We ran LDA on substitutional gold on the iron site (Au_Fe) in Mn₃FeSi₄ (R3) (substitution level 1/4) and found that its D(E) averaged from about 0.4 eV below to about 0.4 eV above EF is 0.908 states/eV per atom, its spin polarization P close to the Fermi level is -8.06 %, its total magnetic moment per cell is 6.222 Bohr magnetons and its largest single-site spin moment (m_max) is 0.562 Bohr magnetons.
When a neutral scandium vacancy (V_Sc) in ScRh₃B₄ (P6₃/m) (supercell size: 32 atoms) is calculated with r²SCAN, the D(E) averaged from about 0.4 eV below to about 0.4 eV above EF is 0.258 states/eV per atom.
We ran GGA-PBEsol on a neutral Zr interstitial in Zr2C (P-3m1) (27-atom cell) and found that its D(E) averaged from about 0.4 eV below to about 0.4 eV above EF is 0.861 states/eV per atom.
We ran r²SCAN on substitutional palladium on the cobalt site (Pd_Co) in SrCo₃Ge₂ (P6/mmm) (substitution level 1/18) and found that its D(E) averaged from about 0.4 eV below to about 0.4 eV above EF is 0.691 states/eV per atom.
We ran HISS on a neutral tellurium vacancy (V_Te) (next to 1 La and 5 Y) in LaY₃Te₄ (Cmmm) (supercell size: 48 atoms) and found that its D(E) averaged from about 0.4 eV below to about 0.4 eV above EF is 0.494 states/eV per atom.
We ran r²SCAN on substitutional yttrium on the scandium site (Y_Sc) (5-fold site) in Sc₂Te (I4/mmm) (substitution level 1/20) and found that its D(E) averaged from about 0.4 eV below to about 0.4 eV above EF is 0.850 states/eV per atom.
When substitutional rhenium on the molybdenum site (Re_Mo) in TiWMo₂Co₁₂ (P6̄m2) (substitution level 1/6) is calculated with r²SCAN, the D(E) averaged from about 0.4 eV below to about 0.4 eV above EF is 0.863 states/eV per atom.
We ran r²SCAN on substitutional gallium on the aluminum site (Ga_Al) (11-fold site) in IrAl₃ (P6₃/mmc) (x_Ga = 1.85%) and found that its D(E) averaged from about 0.4 eV below to about 0.4 eV above EF is 0.191 states/eV per atom.
We ran PBEsol+D3(BJ) on Tl₅AgO₂S (P4/mmm) and found that its D(E) averaged from about 0.4 eV below to about 0.4 eV above EF is 0.173 states/eV per atom.
We ran AM05 on Ti₂Mo₅CrN₈ (P3m1) and found that its D(E) averaged from about 0.4 eV below to about 0.4 eV above EF is 0.530 states/eV per atom and its largest single-site spin moment (m_max) is 0.004 Bohr magnetons.
We ran r²SCAN on substitutional palladium on the ruthenium site (Pd_Ru) (site 1 of 3) in Sc₆Ru₅Fe (C2/m) (substitution level 1/10) and found that its D(E) averaged from about 0.4 eV below to about 0.4 eV above EF is 0.566 states/eV per atom, its spin polarization P close to the Fermi level is -15.83 % and its largest single-site spin moment (m_max) is 2.816 Bohr magnetons.
We ran r2SCAN+SOC on MgMo₄Ir₅ (P4/mmm) (remark: doubtful) and found that its D(E) averaged from about 0.4 eV below to about 0.4 eV above EF is 0.630 states/eV per atom.